DFT results

compound; symmetry; system; method; remark; result
Ti single atom on defective free-standing 1H-MoS2 monolayer with a seven-atom vacancy (1 Mo + its 6 S neighbours); -; as adsorbed; r²SCAN+rVV10; -; "QTAIM charge of Ti 1.39 e; m_Hirshfeld(Ti) 0.23 μ_B; N↑ − N↓ 2 μ_B; closest Ti–S distance 2.41 angstrom; closest Ti–Mo distance 2.89 angstrom"
perovskite CaHfO3; -; (001) film at +2% biaxial strain, space group P21/m, pseudocubic axes a ≤ b, single domain at 0 K and fixed strain; r²SCAN+rVV10 with PBEsol's Born charges and ε∞; not checked against measurements; "average static dielectric constant 36.5; static relative permittivity along the film normal 21.8; a-axis static dielectric constant 32.2; zero-frequency dielectric constant for E ∥ b 55.6; ε_c(0) 21.8"
Mo; Im-3m; pulled along [100] under a steady isostatic pressure of 4 GPa, otherwise free to deform, stress and strain zeroed after pressurization; DFT-r2SCAN; -; "ε_trans (⊥ load, ⊥ [010]) at ε_axial = +1% -0.3 %; ε_trans (⊥ load, ⊥ [010]) at ε_axial = +2.5% -0.6 %; ε_trans (⊥ load, ⊥ [010]) at ε_axial = +5% -1.2 %; ε_trans (⊥ load, ⊥ [010]) at ε_axial = +7.5% -1.8 %; ε_trans (⊥ load, ⊥ [010]) at ε_axial = +10% -2.5 %; ε_trans (⊥ load, ⊥ [010]) at ε_axial = +12.5% -3.3 %"
a-InGaZnO4 at a low density of 5.53 g/cm³; -; "O atom (bonded to 1 In, 1 Ga and 1 Zn; 3.22 Å from the defect) at an O vacancy holding one H (charge +1; as H on metal; the missing O was bonded to 2 In and 1 Ga; nearest metals In at 2.1 Å, In at 2.2 Å, Ga at 2.9 Å, Zn at 3.8 Å and Zn at 4.1 Å)"; LAK on r²SCAN geometries; "such values missed their lab check; a learned potential made the glass"; electric quadrupole coupling constant C_Q of the O-17 nucleus -5.01 MHz
gas-phase dissociation Hf(MeCp)Me(OMe)⁻ → Hf(MeCp)Me + OCH3⁻; -; -; ωB97M-V//ωB97X-D3(BJ); "not checked against measurements; spin-contaminated; more diffuse functions might bind the anion more"; ΔE_diss(0 K) 3.81 eV
AlCl2F on the mixed aluminum/rhodium-terminated RhAl (110) surface; -; -; detailed balance with unit sticking on RPBE//rev-vdW-DF2; "the same calculation in rev-vdW-DF2 missed its lab check on binding energies; some starts fell apart, so it may be short-lived"; "log10 of the desorption rate constant in s⁻¹ at 200 °C 5.6; log10 of the desorption rate constant in s⁻¹ at 300 °C 7.6; log10 of the desorption rate constant in s⁻¹ at 400 °C 8.9"
the gas-phase dissociative electron attachment e⁻ + GeH2F → GeHF + H⁻; -; -; CCSD(T)//ωB97X-D3(BJ); not checked against measurements; E_th (thermochemical, 0 K) 1.12 eV
gas-phase dissociative ionization e⁻ + ZrCl2(OMe) → ZrCl2⁺ + OCH3 + 2 e⁻; -; -; ωB97M-V//ωB97X-D3(BJ); not checked against measurements; E_th (thermochemical, 0 K) 12.43 eV
a-Si3N4 surface bearing 4.3 NH2 groups and 4.3 NH groups per nm²; -; reaction NH2* + CF3C2H4SH → C3H4F3S* + NH3, 1.16 nm² slab cell, gas phase at 10 Pa; transition-state theory on ωB97M-V//r²SCAN+rVV10; "not checked against measurements; its edge-sharing tetrahedra may be unusually reactive; one patch of a glass that a learned potential made; the slab has a lower form"; "Arrhenius-form activation energy for release of the gaseous product from the surface at 250 °C 0.42 eV; log10(k_des/s⁻¹) of the gaseous product at 250 °C 10.7"
SiO2 in non-crystalline form; -; reaction Si-O + HCl → Si-Cl + H-O of one molecule with one Si-O bond, at a typical Si–O–Si linkage of 158°, breaking bond 1.61 Å, target Si bonded to 4 O, leaving O to 2 Si; r²SCAN+rVV10; "not checked against measurements; a learned potential made the glass"; ΔE(free molecule + empty glass → pre-reaction complex) 0.01 eV
amorphous AlOF; -; reaction Al* + 3 F* + Zn(C2H5)2(g) → Al vacancy + AlF2(C2H5)(g) + ZnF(C2H5)(g) at a top Al atom (originally bonded to 4 F and 2 O), in a rebuilt form of the surface, 1.39 nm² cell; r²SCAN+rVV10; "this method missed its lab check on which materials etch; one site of one small amorphous model"; ΔE_rxn per atom removed (overall reaction) 6.14 eV
Σ73 (830)[001] symmetric tilt grain boundary in fcc Cu; -; -; PBEsol + Landauer transport; the same calculation in r2SCAN missed its lab check; "Sharvin-corrected specific resistance 0.152 fΩ m²; average probability of electron reflection 14.9 %; specific Landauer conductance (per unit area) 0.9796 ×10¹⁵ S/m²"
oxygen interstitial in a-Ga2O3; -; peroxide dumbbell when relaxed at charge 0, O–Ga bonds of 2.07/2.08 Å at one end and 1.92/1.96 Å at the other, ε_F at CBM, vs. ½O2; DFT-HSE06; "a learned potential made the glass; not checked against measurements, and a related check on crystals missed; one site in one model"; "energy required to form the defect in charge state 0 0.76 eV; energy required to form the defect in charge state -2 -2.20 eV"
4H-SiC; -; N-N pair (N_i–N_i), 4H polytype, charge +1, spin 1/2, about C1 symmetry, nucleus: N with 1 C at 1.39 Å and 2 Si at 1.67 to 1.73 Å, part of the defect, 2.14 Å from the atom with the most spin; PBEsol on HSE06 geometries; this charge is never the stable one; "¹⁴N isotropic hyperfine coupling constant 2.90 MHz; axial part b of the ¹⁴N hyperfine interaction (A∥ = a_iso + 2b) 7.93 MHz; e²Qq/h (¹⁴N) 2.13 MHz; net spin within the atom's Voronoi cell 0.148 electrons"
single sodium atom adsorbed on a suspended InSe monolayer; -; -; r²SCAN+rVV10; "a shallow level, mostly set by the cell's size; depends on the cell's size; such values missed their lab check"; "(1+/0) CTL above the VBM 1.72 eV; (1+/0) CTL below the CBM 0.35 eV; (+1/0) charge transition level relative to the vacuum level -4.55 eV"
the reaction CHCO* → CH* + CO* on Ir(211); -; -; harmonic transition-state theory on rev-vdW-DF2; this method missed its lab check on barriers; "log10(k_f/s⁻¹) at 200 °C 9.1; log10(k_f/s⁻¹) at 300 °C 10.0; log10(k_f/s⁻¹) at 400 °C 10.6; 300 °C reverse rate constant per site at unit coverages, log10(k/s⁻¹) -1.3"
free-standing α-Al2O3(01-12) thin film (corundum, R-3c, 8 cation layers); -; indices defined for lattice constants 4.8, 4.8, 13.0 Å, nothing adsorbed; r²SCAN+rVV10; not checked against measurements; "interlayer spacing between cation layers 1 and 2 (numbered from the surface, averaged over both faces) 1.277 angstrom; interlayer spacing between cation layers 2 and 3 (numbered from the surface, averaged over both faces) 2.116 angstrom; interlayer spacing between cation layers 3 and 4 (numbered from the surface, averaged over both faces) 1.402 angstrom; interlayer spacing between cation layers 4 and 5 (numbered from the surface, averaged over both faces) 2.060 angstrom"
amorphous HfO2 with 6.7 OH per nm²; -; reaction SiPh(OMe)3 → SiPh(OMe)2* + OMe* (SiPh(OMe)3 = trimethoxy(phenyl)silane), 1.19 nm² cell; ωB97M-V//r²SCAN+rVV10; "r2SCAN+rVV10 missed its lab check on barriers; a lower path may exist; a proton moves first, over the path's highest saddle; one patch of a glass that a learned potential made; other bonds change too"; transition-state energy (relative to the separated reactants, after a proton's move) -1.64 eV
Cd-doped wurtzite ZnO with Cd on 25% of cation sites; -; (0001) film, equibiaxial strain +3%, one SQS realization, cell contents Zn36Cd12O48; DFT-PBEsol; "not checked against measurements; the gap is narrow, which makes responses unsure"; "basal-plane static dielectric constant at fixed strain 12.46; static k value along c at fixed strain 13.41"
Sc4Ir7Ge6; Im-3m; r2SCAN structure; r²SCAN with spin–orbit coupling + Boltzmann transport with a constant mean free path; not checked against measurements; "transverse ordinary magnetoresistance Δρ/ρ_0 (three-axis mean, B × mean free path = 100 T·nm) 0.51 %; transverse ordinary magnetoresistance Δρ/ρ_0 (three-axis mean, B × mean free path = 1000 T·nm) 21 %; relative resistivity change from orbital motion in a longitudinal magnetic field, averaged over three axes at Bℓ = 100 T nm 0.33 %; relative resistivity change from orbital motion in a longitudinal magnetic field, averaged over three axes at Bℓ = 1000 T nm 10 %"
slab model of the tetragonal Hf0.5Zr0.5O2 (100) surface (P42/nmc, free-standing, 8 cation layers); -; -3% equibiaxial strain, adsorbate-free, plane-by-plane Hf/Zr alternation, hkl relative to a 3.6 × 3.6 × 5.2 Å cell; HSE06 on r²SCAN+rVV10 geometries; not checked against measurements; energy of the equally strained parent crystal relative to the unstrained bulk monoclinic (P21/c) phase 145.5 meV per cation
reaction dmbd* + O* → CH3C(CH)C(CH2)CH3* + OH* on Ru(10-11); -; dmbd: 2,3-dimethylbutadiene; harmonic transition-state theory on optB88-vdW//rev-vdW-DF2; the same calculation in rev-vdW-DF2 missed its lab check on barriers; "log10 of the site-normalized forward rate constant in s⁻¹ at unit coverages, 200 °C 1.6; log10 of the site-normalized forward rate constant in s⁻¹ at unit coverages, 300 °C 3.7; log10 of the site-normalized forward rate constant in s⁻¹ at unit coverages, 400 °C 5.2; 300 °C reverse rate constant per site at unit coverages, log10(k/s⁻¹) 5.2"
SiH4 adsorbed on the (010) surface of ScSi with mixed Sc/Si termination (lattice parameters c < a < b); -; -; RPBE//rev-vdW-DF2; the same calculation in rev-vdW-DF2 missed its lab check on binding energies; "Gibbs adsorption energy within the harmonic approximation at 200 °C and 10 Pa 0.45 eV; Gibbs adsorption energy within the harmonic approximation at 300 °C and 10 Pa 0.67 eV; Gibbs adsorption energy within the harmonic approximation at 400 °C and 10 Pa 0.90 eV"
dissociative ionization of gas-phase IrO2H2 by electron impact to give IrO2H⁺ + H + 2e⁻; -; -; PBE0-D3(BJ)//ωB97X-D3(BJ); not checked against measurements; E_th (thermochemical, 0 K) 12.72 eV
bare Nb(110); -; etch step ClF3(g) → Cl (on 3 Nb) + 3 F (each on 3 Nb) (ClF3 breaking its Cl-F bond), 1.23 nm² cell; r²SCAN+rVV10; -; zero-point correction to ΔE_r, infinitely separated reactants to product -0.01 eV
gaseous Rh(acac)3; -; name: tris(acetylacetonato)rhodium; binary-encounter-Bethe (BEB) theory on Hartree-Fock orbitals with an ωB97M-V threshold; "not checked against measurements; Hartree-Fock's electronic state may differ from DFT's"; "total electron ionization cross section at 8 eV 0.0778 Å²; total electron ionization cross section at 10 eV 1.07 Å²; total electron ionization cross section at 12 eV 2.25 Å²; total electron ionization cross section at 15 eV 5.22 Å²; total electron ionization cross section at 20 eV 14.0 Å²; total electron ionization cross section at 30 eV 28.5 Å²"
the reaction H2* + I* → HI* + H* on Si-terminated Mo3Si(110); -; -; RPBE//rev-vdW-DF2; not checked against measurements; reaction energy relative to isolated adsorbed species, without coadsorbate interactions 1.19 eV
bare Ge(100), with buckled dimers (p(2×2)); -; SiH4 adsorbed, 1.28 nm² cell; transition-state theory on r²SCAN+rVV10; -; "Arrhenius activation energy of molecular desorption at 250 °C 0.28 eV; log10 of the prefactor of molecular desorption in s⁻¹ at 250 °C 14.4; log10 of the rate constant for non-dissociative desorption in s⁻¹ at 150 °C 11.0; log10 of the rate constant for non-dissociative desorption in s⁻¹ at 250 °C 11.7; log10 of the rate constant for non-dissociative desorption in s⁻¹ at 350 °C 12.1; log10 of the rate constant for non-dissociative desorption in s⁻¹ at 450 °C 12.4"
adsorbate-free Co(0001) surface; -; ordered monolayer of the thiol C11H24S (R-SH → RS* + ½ H2, R = undecyl), molecular coverage 3.81 nm⁻², 1 per periodic cell; optB88-vdW on rev-vdW-DF2 geometries; "not checked against measurements; noisy by about 0.05 eV"; work function of the unfunctionalized surface 5.23 eV
gaseous ZrF4(OH2); -; name: aquatetrafluorozirconium; ωB97M-V without VV10//ωB97X-D3(BJ); -; electric dipole moment 4.72 D
adlayer of dmap on Si-terminated NiSi2(111); -; 1.54 nm² cell, dmap: 1-dimethylamino-2-propoxide; optB88-vdW//rev-vdW-DF2; "not checked against measurements; the surface itself rearranges; a forced packing, past saturation"; "E_form per adsorbate (average), coverage 5.2 nm⁻², gas-phase references CH4, H2O, NH3 and H2 4.01 eV; E_form per adsorbate (average), coverage 5.9 nm⁻², gas-phase references CH4, H2O, NH3 and H2 4.90 eV"
gas-phase reaction RuO4 + HOSiH2OSiH2OH → RuO3(OSiH2OSiH2OH)(OH); -; "second reactant: a molecular model of a pair of neighbouring silanols; surface modeled: silica"; r²SCAN-D4//ωB97X-D3(BJ); "not checked against measurements; a proton relay through the neighboring OH wasn't searched, and can be far lower"; singlet TS enthalpy relative to isolated reactants (T = 298 K) 86.4 kJ mol⁻¹